First-principles data

* ordered MoS0.5Se1.5 (P3m1, no. 156), ε_biax = +2% in the (0001) plane: rev-vdW-DF2 strain normal to the (0001) plane -0.922 %
* C2 Ta1 W3 (P63/mmc, no. 194), ε_biax = -0.75% in the (10-10) plane: PBEsol lattice constant a 3.015 Å, lattice constant c 19.42 Å, density 16.55 g/cm³, mean distance to the nearest neighbour 2.236 Å, shortest distance from C to its first shell of neighbours 2.086 Å, longest distance from C to its first shell of neighbours 2.177 Å
* rhombohedral antimony, ε_biax = +2% in the (0001) plane: PBEsol lowest optical phonon at the zone centre (negative if imaginary) 70.48 cm⁻¹
* gold(I) chloride (P42/ncm, no. 138): r²SCAN+rVV10 computed band gap 2.1 eV
* B2 ruthenium aluminide (Pm-3m, no. 221), ε_biax = -3% in the (001) plane: CHGNet 0.3.0 (machine-learned potential) energy relative to the unstrained cell 17.27 meV/atom, mean in-plane stress, positive in tension -6.840 GPa
* PtCu2Al2 (R3m): EAM (force field) (remark: doubtful: it relaxed to a cell whose proportions differ from the given one's by over 8%; without LO-TO splitting) highest zone-center phonon 283 cm⁻¹
* Ba2 Bi1 O6 V1 (P4/mmm, no. 123): r2SCAN (remark: doubtful) spin polarisation near the Fermi level 63.56 %, largest spin moment on one atom 0.851 μB
* Ga2 Hg1 O6 Pb2 (R-3m, no. 166): HSE06@PBE computed band gap 2.9 eV
* Cu2O (Pn-3m), +0.8% biaxial strain in the (001) plane: PBEsol energy relative to the unstrained cell 0.107 meV/atom, mean in-plane stress, positive in tension 0.324 GPa
* GaB6P7 (R3m): MACE-MPA-0 (machine-learned potential) (remark: without LO-TO splitting) highest zone-center phonon 611 cm⁻¹
* ordered Ga0.5Al0.5N (Pmn21, no. 31), +2.4% [100] uniaxial strain, lateral dimensions fixed: PBE mean distance to the nearest neighbour 1.929 Å, shortest distance from Al to its first shell of neighbours 1.906 Å, longest distance from Al to its first shell of neighbours 1.936 Å
* Cs2Ba2Cl3Br3 (P-4m2): PBE (remark: doubtful) hole mass (harmonic mean over directions) 6.668 m_e